DFT results

- Pt3Pd2Cu (No. 164): DFT (PBEsol) E_form -0.07 eV per atom
- CsK2InBr4 (I4/mmm), at 4 GPa: r2SCAN-L calculated min. direct gap 2.326 eV